Simulation summary

Task: estimate the PBEsol+DMFT result for tetragonal Ti2ZrScP2 (space group I4mm).
Answer: computed band gap E_g 0.00 eV

Q: What does PET-OMAD-S (machine-learned potential) give for orthorhombic AgAu5 (space group Cmmm) (uniaxial strain ε = +0.5% along [010])?
A: The volume is 16.9 Å^3/atom.